Simulation summary

Q: What does r²SCAN give for ScHf$_{4}$S$_{8}$ [R$\bar{3}$m, no. 166]?
A: The Fermi-level density of states is 0.30 per eV per atom.

Q: What does r2SCAN+rVV10 give for Ga$_{2}$BiAs [P$\bar{4}$m2, no. 115]?
A: The optical dielectric constant (real part, 633 nm) is 12 and the ε″(633 nm) is 12.

Q: What does r2SCAN+U shifted to the HSE06 gap give for AgCrF$_{6}$ [P$\bar{1}$, no. 2]?
A: The computed optical absorption onset relative to E$_{g}$ is 0.11 eV, the direct absorption onset at α = 10 μm⁻¹ is 2.73 eV, the direct absorption coefficient at 589 nm is 0.00 per μm and the η$_{max}$ of an ideal 0.5 μm thick solar cell (direct transitions only) is 10.5 %.

Task: estimate the r²SCAN result for Sr$_{2}$Pt$_{3}$Al$_{9}$ [Cmcm, no. 63].
Answer: L* (CIELAB colour) 78, colour parameter a* -2, color parameter b* -1 and colour coordinate C* (CIELAB) 2